DFT results

crystal & space group & system & theory & remark & result \\
\hline
amorphous oxide of In and Ga in the atomic ratio 1:2 & - & O atom (neighbours Ga at 1.86 Å (which has 4 O), Ga at 1.88 Å (4 O), Ga at 1.96 Å (5 O); 2.95 Å from the defect) at an O vacancy holding one H (charge -1; as H on metal; the missing O was bonded to 3 Ga; nearest metals Ga at 1.9 Å, Ga at 2.1 Å, Ga at 2.4 Å, Ga at 2.7 Å and Ga at 3.4 Å) & LAK ΔSCF on r2SCAN geometries & not checked against measurements; a learned potential made the glass; it may ionize in a larger cell; metals trap two of the electrons, and in HSE06 such forms are almost never as stable as charge +1; without the cell's charged background, about 0.2 eV higher per unit of positive charge & ΔBE(O 1s) relative to the O mean in the defect-free film 0.67 eV \\
amorphous oxide of Ga and Zn in the atomic ratio 1:5 & - & O atom (neighbours Ga at 1.84 Å (which has 4 O), Zn at 1.99 Å (5 O), Zn at 1.99 Å (4 O), Zn at 2.11 Å (5 O)), defect-free quenched configuration #3 & HSE06 ΔSCF on r2SCAN geometries & not checked against measurements; a learned potential made the glass & ΔBE(O 1s) relative to the O mean in the defect-free film 0.23 eV \\
amorphous oxide of In and Ga in the atomic ratio 2:1 & - & O atom (neighbours Ga at 1.84 Å (which has 4 O), In at 2.19 Å (5 O), In at 2.44 Å (5 O), In at 2.44 Å (6 O); 2.33 Å from the defect) at an O vacancy (charge 0; the missing O was bonded to 2 In and 2 Ga; nearest metals Ga at 1.6 Å, In at 2.1 Å, Ga at 2.2 Å, In at 2.4 Å and Ga at 3.4 Å) & HSE06 ΔSCF on r2SCAN geometries & not checked against measurements; a learned potential made the glass; the structure isn't a minimum in HSE06 & ΔBE(O 1s) relative to the O mean in the defect-free film -0.07 eV \\
monoclinic HfO2 & P21/c & Ca on Hf's site next to interstitial Cu, charge +1, atom: O with 1 Cu at 1.82 Å, 2 Hf at 2.11 to 2.19 Å and 1 Ca at 2.32 Å, 1.8 Å from the defect & r2SCAN ΔSCF & such values missed their lab check; less sure, as charge may have moved towards the hole & O 1s binding energy shift with respect to the corresponding site in the pristine bulk 0.67 eV; O 1s BE shift referenced to the mean over O sites in the pristine host 0.43 eV; final-state contribution to the O 1s core-level shift relative to the same site in the perfect crystal -0.52 eV \\
amorphous mixed oxide of indium, gallium and zinc in the atomic proportions 2:1:3 & - & O atom (neighbours Ga at 1.82 Å (which has 4 O), Zn at 1.99 Å (4 O), Zn at 2.04 Å (5 O), Zn at 2.23 Å (5 O)), defect-free quenched configuration #5 & r2SCAN ΔSCF & not checked against measurements; a learned potential made the glass & ΔBE(O 1s) relative to the O mean in the defect-free film 0.29 eV \\
amorphous oxide of In and Zn in the atomic ratio 1:5 & - & O atom (neighbours Zn at 2.02 Å (which has 3 O), Zn at 2.11 Å (4 O), In at 2.20 Å (5 O), In at 2.22 Å (5 O); 3.0 Å from the defect) at an O vacancy holding one H (charge +1; as H on metal; the missing O was bonded to 4 Zn; nearest metals Zn at 1.9 Å, Zn at 2.0 Å, Zn at 2.2 Å, Zn at 2.3 Å and Zn at 2.7 Å) & r2SCAN ΔSCF & not checked against measurements; a learned potential made the glass; without the cell's charged background, about 0.2 eV higher per unit of positive charge & ΔBE(O 1s) relative to the O mean in the defect-free film 0.19 eV \\
HfO$_2$ on (001)-oriented Si & - & O atom (bonded to 3 Hf at 2.06 to 2.14 Å; 1.9 Å from the defect's centre; 6.9 Å into the amorphous HfO2 from the interface) at an O vacancy (charge +2; 6.6 Å into the amorphous HfO2 from the interface) in a stack & PBEsol ΔSCF on HSE06 geometries & atoms' shifts narrowly missed their lab check; one small model of the interface; not converged with the cell's size & oxygen 1s binding energy minus its average over the interior of the amorphous HfO$_2$ lacking the defect 0.48 eV; initial-state component of the O 1s binding-energy shift, referenced to the average peak position inside the pristine a-HfO$_2$ 0.52 eV \\
monolayer WSe$_2$ capped with amorphous HfO$_2$ & - & O atom (bonded to 4 Hf at 2.10 to 2.40 Å; 2.5 Å from the defect's centre; 3.1 Å into the amorphous HfO2 from the interface) at an O vacancy (charge 0; 4.2 Å into the amorphous HfO2 from the interface) in a stack & r2SCAN ΔSCF on HSE06+D3(BJ) geometries & atoms' shifts narrowly missed their lab check; one small model of the interface & oxygen 1s binding energy minus its average over the interior of the amorphous HfO$_2$ lacking the defect -0.40 eV \\
amorphous mixed oxide of indium, gallium and zinc in the atomic proportions 1:2:1 & - & O atom (of those within 4 Å) whose 1s level changes most at an O vacancy (charge 0) & LAK ΔSCF on r2SCAN geometries & not checked against measurements; a learned potential made the glass; some sites include a lasting rearrangement of the glass & average O 1s binding energy shift of 32 sites with respect to the O average in the defect-free film -0.13 eV; O 1s core-level shift (CLS) from the mean O 1s BE of the defect-free film, minimum across 32 sites -1.15 eV; O 1s BE shift vs. the defect-free film's O mean (highest of 32 sites) 0.66 eV; 1σ width of the O 1s core-level shift (CLS) distribution for 32 sites 0.48 eV; ΔE$_B$(O 1s) averaged over the 7 sites with a first coordination shell of 2 Ga and 1 Zn, measured from the mean O value in the film without defects 0.13 eV; ΔE$_B$(O 1s) averaged over the 3 sites with a first coordination shell of 2 In and 1 Ga, measured from the mean O value in the film without defects -0.39 eV \\
monoclinic HfO2(001) on amorphous SiO2 & - & O atom (bonded to 4 Hf at 2.17 to 2.24 Å; 3.1 Å from the defect's centre; 2.6 Å into the monoclinic HfO2 from the interface) at an O vacancy (charge -1; spin moment 1 μB; 0.8 Å into the monoclinic HfO2 from the interface) in a stack & PBEsol ΔSCF on HSE06 geometries & atoms' shifts narrowly missed their lab check; one small model of the interface; the mean of any spin-split line & E$_B$(O 1s, with defect) − E$_B$(O 1s, same atom without defect) -0.24 eV \\
amorphous mixed oxide of indium, gallium and zinc in the atomic proportions 1:3:6 & - & O atom (neighbours Ga at 1.84 Å (which has 4 O), Zn at 1.94 Å (4 O), Zn at 1.98 Å (3 O), Zn at 2.30 Å (4 O); 2.55 Å from the defect) at interstitial H (charge -1; as H on metal; nearest metals Zn at 1.7 Å, Zn at 1.7 Å, Ga at 2.9 Å, Zn at 3.1 Å and Ga at 3.4 Å) & HSE06 ΔSCF on r2SCAN geometries & not checked against measurements; a learned potential made the glass; usually not the lowest form at this charge; without the cell's charged background, about 0.2 eV higher per unit of positive charge & ΔBE(O 1s) relative to the O mean in the defect-free film -0.05 eV \\
(010)-oriented monoclinic ZrO$_2$ between two (001)-oriented TiN electrodes & - & O atom (bonded to 2 Zr at 1.92 to 2.07 Å and 1 Ti at 2.07 Å; 3.3 Å from the defect's centre; 2.0 Å into the monoclinic ZrO2(010) from the electrode's outer plane) at Cl on O's site (2.3 Å into the monoclinic ZrO2(010) from the electrode's outer plane) in a stack & PBEsol ΔSCF on r2SCAN geometries & atoms' shifts narrowly missed their lab check; one small model of the interface; the stack has a lower, rebuilt form; includes a wider rearrangement of the stack; the stack's own moments are left out & E$_B$(O 1s, with defect) − E$_B$(O 1s, same atom without defect) 0.61 eV; O 1s binding-energy shift excluding final-state screening, vs. the same atom with no defect 0.51 eV; ΔE$_B$^final(O 1s), screening term only, vs. the same atom without the defect 0.10 eV \\
rutile GeO$_2$ & P4$_2$/mnm & defect pair of As on the Ge site and Al on the Ge site, charge 0, atom: O with 1 As at 1.80 Å, 1 Al at 1.91 Å and 1 Ge at 1.93 Å, 1.8 Å from the defect & PBEsol ΔSCF on r2SCAN geometries & such values missed their lab check & O 1s core-level shift relative to the perfect crystal 0.09 eV \\
amorphous HfO$_2$/amorphous In$_3$GaZn$_2$O$_8$ heterostructure & - & O atom (bonded to 1 Zn at 1.98 Å and 2 Hf at 2.02 to 2.04 Å; 2.2 Å from the defect's centre; 1.5 Å into the amorphous HfO2 from the interface) at an O vacancy with added NH (charge +2; 0.4 Å into the amorphous In3GaZn2O8 from the interface) in a stack & r2SCAN ΔSCF on HSE06 geometries & atoms' shifts narrowly missed their lab check; one small model of the interface; includes a wider rearrangement of the stack; the passivant doesn't stay bonded at the defect; a lower structure may be missing & E$_B$(O 1s, with defect) − E$_B$(O 1s, same atom without defect) 0.59 eV \\
SiO$_2$ on strained Si$_{0.75}$Ge$_{0.25}$(110) lattice-matched in plane to Si & - & O atom (bonded to 1 P at 1.59 Å and 1 Si at 1.60 Å with an angle of 159°; bonded to the added P; 3.9 Å into the amorphous SiO2 from the interface) at a Si dangling bond (backed by three O) with P in place of the Si (charge 0; 4.3 Å into the amorphous SiO2 from the interface) in a stack & PBEsol ΔSCF on HSE06 geometries & atoms' shifts narrowly missed their lab check; one small model of the interface & oxygen 1s binding energy minus its average over the interior of the amorphous SiO$_2$ lacking the defect -0.21 eV; initial-state component of the O 1s binding-energy shift, referenced to the average peak position inside the pristine a-SiO$_2$ 0.06 eV; O 1s CLS, screening part (ref. mean line inside defect-free a-SiO$_2$) -0.27 eV \\
TiN(001)/amorphous Al$_2$O$_3$/TiN(001) with an excess of 5.2 O atoms nm⁻² & - & added O atom (bonded to 1 Al at 1.70 Å and 1 Ti at 1.75 Å with an angle of 119°; 1.7 Å into the amorphous Al2O3 from the electrode's outer plane) at interstitial O (1.7 Å into the amorphous Al2O3 from the electrode's outer plane) in a stack & LAK ΔSCF on r2SCAN geometries & atoms' shifts narrowly missed their lab check; one small model of the interface; the stack has a lower, rebuilt form; includes a wider rearrangement of the stack; atoms move off their sites; the shift's zero is unsure by a few tenths of an eV & ΔBE(O 1s) vs. the defect-free a-Al$_2$O$_3$ average at 3–5.5 Å from the metal -1.07 eV \\
hydroxylated hexagonal La2O3(0001), with 10.0 OH per nm² & - & surface O atom (bonded to 2 La, and to Ta of the adsorbate; 0.2 Å below the adsorbate-free surface's top heavy atom) beside the adsorbed product of the step O-Ta(NtBu)(NEt2)2* + H2O → O-Ta(NtBu)(NEt2)(OH)* + HNEt2 (earlier: Ta(NtBu)(NEt2)3 binds at O-H and loses NEt2 as HNEt2), coverage 0.83 per nm² & PBEsol ΔSCF on r2SCAN+rVV10 geometries & its lab check passed, but had no case like this; one of several forms of this termination; the surface is metastable, as it has a lower form; the substrate's O line converged slowly; the product may have lower forms; a little less sure, as it converged slowly & oxygen 1s core-electron binding energy shift (ΔCEBE) from the same level in the substrate 0.83 eV \\
amorphous Al2O3 between TaN(001) electrodes with 4.8 more O per nm² & - & O atom (bonded to 3 Al at 1.77 to 2.11 Å; 2.1 Å from the defect's centre; 3.4 Å into the amorphous Al2O3 from the electrode's outer plane) at an O vacancy (2.0 Å into the amorphous Al2O3 from the electrode's outer plane) in a stack & r2SCAN ΔSCF & atoms' shifts narrowly missed their lab check; one small model of the interface; the stack has a lower, rebuilt form; includes a wider rearrangement of the stack & E$_B$(O 1s, with defect) − E$_B$(O 1s, same atom without defect) 0.46 eV \\
Ga$_2$O$_3$ (amorphous) & - & O atom (neighbours Ga at 1.86 Å (which has 5 O), Ga at 1.86 Å (4 O), Ga at 1.89 Å (5 O)), defect-free quenched configuration #8 & LAK ΔSCF on r2SCAN geometries & not checked against measurements; a learned potential made the glass & ΔBE(O 1s) relative to the O mean in the defect-free film -0.19 eV \\
clean (110) surface of In$_{0.5}$Ga$_{0.5}$As & - & O atom (bonded to H and C, and to Ga of the surface) of intact adsorbed iPrOH, adsorbed at a surface density of 0.69 × 10¹⁴ per cm² & r2SCAN ΔSCF on r2SCAN+rVV10 geometries & not checked against measurements; the alloy is an ordered stand-in & O 1s XPS binding-energy shift w.r.t. O bonded to H and C in gas-phase (CH3)2CHOH -0.42 eV; initial-state part of the O 1s shift (relative to O bonded to H and C in gaseous iPrOH) 2.22 eV; final-state (screening) part of the O 1s shift (relative to O bonded to H and C in gaseous iPrOH) -2.64 eV \\
amorphous-Al$_2$O$_3$/β-Ga$_2$O$_3$($\bar{2}$01) stack & - & O atom (bonded to 3 Al at 1.73 to 1.87 Å; 2.4 Å from the defect's centre; 2.0 Å into the amorphous Al2O3 from the interface) at an O vacancy (charge +2; 1.0 Å into the amorphous Al2O3 from the interface) in a stack & r2SCAN ΔSCF on HSE06 geometries & atoms' shifts narrowly missed their lab check; one small model of the interface; the glass has partly ordered; includes this model's interface dipole & core-level O 1s binding-energy shift relative to the mean line inside the β-Ga$_2$O$_3$ without the defect 1.46 eV \\
InGaZnO$_4$ (amorphous) & - & O atom (neighbours Ga at 1.83 Å (which has 4 O), Zn at 2.01 Å (4 O), In at 2.11 Å (4 O); 2.61 Å from the defect) at an O vacancy holding one H (charge -1; as H on metal; the missing O was bonded to 1 In, 1 Ga and 1 Zn; nearest metals Ga at 1.7 Å, Zn at 1.7 Å, In at 2.4 Å, Ga at 2.6 Å and In at 2.9 Å) & HSE06 ΔSCF on r2SCAN geometries & not checked against measurements; a learned potential made the glass; it may ionize in a larger cell; metals trap two of the electrons, and in HSE06 such forms are almost never as stable as charge +1; without the cell's charged background, about 0.2 eV higher per unit of positive charge & ΔBE(O 1s) relative to the O mean in the defect-free film 0.06 eV \\
amorphous Al$_2$O$_3$/amorphous InGaZn$_4$O$_7$ heterostructure & - & O atom (bonded to 1 H at 0.98 Å and 2 Al at 1.80 to 1.86 Å; bonded to the added H; 3.1 Å into the amorphous Al2O3 from the interface) at an O vacancy with added H (charge +3; 3.7 Å into the amorphous Al2O3 from the interface) in a stack & PBEsol ΔSCF on HSE06 geometries & atoms' shifts narrowly missed their lab check; one small model of the interface; includes a wider rearrangement of the stack; atoms move off their sites; the passivant doesn't stay bonded at the defect; a lower structure may be missing & oxygen 1s binding energy minus its average over the interior of the amorphous Al$_2$O$_3$ lacking the defect 2.52 eV; initial-state component of the O 1s binding-energy shift, referenced to the average peak position inside the pristine a-Al$_2$O$_3$ 2.12 eV; O 1s CLS, screening part (ref. mean line inside defect-free a-Al$_2$O$_3$) 0.40 eV \\
amorphous oxide of In and Ga in the atomic ratio 3:1 & - & O atom (of a hydroxyl; neighbours In at 2.21 Å (which has 5 O), In at 2.22 Å (4 O); H at 0.987 Å; 0.99 Å from the defect) at interstitial H (charge -1; as a hydroxyl; nearest metals In at 2.5 Å, In at 2.6 Å, In at 2.8 Å, In at 3.0 Å and In at 3.3 Å) & HSE06 ΔSCF on r2SCAN geometries & a learned potential made the glass; it may ionize in a larger cell; metals trap two of the electrons, and in HSE06 such forms are almost never as stable as charge +1; without the cell's charged background, about 0.2 eV higher per unit of positive charge & ΔBE(O 1s) relative to the O mean in the defect-free film 1.26 eV \\
zircon-type ZrSiO$_4$ & - & defect pair of H in an interstitial position and a Si monovacancy, charge -3, atom: O with 1 H at 0.98 Å and 2 Zr at 2.05 to 2.18 Å, 1.0 Å from the defect & HSE06 ΔSCF on r2SCAN geometries & such values missed their lab check & O 1s core-level shift relative to the perfect crystal -1.11 eV \\
amorphous HfO$_2$/amorphous Al$_2$O$_3$ heterostructure & - & O atom (bonded to 4 Hf at 2.11 to 2.59 Å; 4.5 Å from the defect's centre; 3.4 Å into the amorphous HfO2 from the other interface) at an O vacancy (charge +1; spin moment 1 μB; 4.1 Å into the amorphous HfO2 from the interface) in a stack & PBEsol ΔSCF on HSE06 geometries & atoms' shifts narrowly missed their lab check; one small model of the interface; the mean of any spin-split line; includes a wider rearrangement of the stack & E$_B$(O 1s, with defect) − E$_B$(O 1s, same atom without defect) 0.19 eV \\
tetragonal SrTiO3 & I4/mcm & La on Sr's site next to a vacancy of O, charge +3, on the O site with 2 Ti at 1.96 Å and 4 Sr at 2.67 to 2.85 Å, atom: O with 2 Ti at 1.93 to 2.05 Å, 1 La at 2.63 Å and 3 Sr at 2.64 to 3.02 Å, 2.6 Å from the defect & HSE06 ΔSCF on r2SCAN geometries & such values missed their lab check & O 1s binding energy shift with respect to the corresponding site in the pristine bulk 0.15 eV; O 1s BE shift referenced to the mean over O sites in the pristine host 0.15 eV \\
orthorhombic Hf$_{0.5}$Zr$_{0.5}$O$_2$(100) film on an amorphous SiO$_2$ substrate & - & O atom (bonded to 1 Si at 1.63 Å, 1 Zr at 2.05 Å and 1 Hf at 2.77 Å; 4.1 Å from the defect's centre; at the interface) at an O vacancy with added 2 H (charge 0; 0.3 Å into the amorphous SiO2 from the interface) in a stack & HSE06 ΔSCF & atoms' shifts narrowly missed their lab check; one small model of the interface; the alloy is an ordered stand-in; atoms move off their sites & E$_B$(O 1s, with defect) − E$_B$(O 1s, same atom without defect) -0.06 eV \\
amorphous mixed oxide of indium, gallium and zinc in the atomic proportions 1:1:4 & - & O atom (of a hydroxyl; neighbours Ga at 1.87 Å (which has 4 O), Ga at 1.94 Å (5 O); H at 0.990 Å; 0.99 Å from the defect) at interstitial H (charge +1; as a hydroxyl; nearest metals Zn at 2.3 Å, Ga at 2.4 Å, Zn at 2.5 Å, Ga at 2.6 Å and Zn at 3.1 Å) & HSE06 ΔSCF on r2SCAN geometries & a learned potential made the glass; includes a lasting rearrangement of the glass; without the cell's charged background, about 0.2 eV higher per unit of positive charge & ΔBE(O 1s) relative to the O mean in the defect-free film 1.70 eV \\
HfO$_2$/SiO$_2$ on a (001)-oriented silicon substrate & - & O atom (bonded to 1 Si at 1.60 Å and 1 Hf at 1.97 Å with an angle of 128°; 2.3 Å from the defect's centre; at the SiO2/HfO2 interface nearest the channel's upper face) at an O vacancy (charge 0; 0.1 Å into the amorphous SiO2 from the SiO2/HfO2 interface nearest the channel's upper face) in a stack & r2SCAN ΔSCF on HSE06 geometries & atoms' shifts narrowly missed their lab check; one small model of the interface; a final state kept from drawing electrons into an empty level & E$_B$(O 1s) − mean E$_B$(O 1s, interior of defect-free a-SiO$_2$ on the upper channel face) -1.92 eV \\
amorphous oxide of In and Zn in the atomic ratio 1:1 & - & O atom (of a hydroxyl; neighbours Zn at 2.13 Å (which has 4 O), In at 2.24 Å (6 O), In at 2.40 Å (5 O); H at 0.990 Å; 0.99 Å from the defect) at interstitial H (charge +1; as a hydroxyl; nearest metals Zn at 2.2 Å, In at 2.6 Å, In at 2.7 Å, In at 2.7 Å and In at 2.9 Å) & r2SCAN ΔSCF & a learned potential made the glass; without the cell's charged background, about 0.2 eV higher per unit of positive charge & ΔBE(O 1s) relative to the O mean in the defect-free film 1.25 eV \\
amorphous Ga-Zn oxide (Ga:Zn = 1:1) & - & O atom (neighbours Ga at 1.86 Å (which has 4 O), Ga at 1.89 Å (4 O), Zn at 1.97 Å (4 O)), defect-free, quenched sample 8 & r2SCAN ΔSCF & not checked against measurements; a learned potential made the glass & ΔBE(O 1s) relative to the O mean in the defect-free film 0.39 eV \\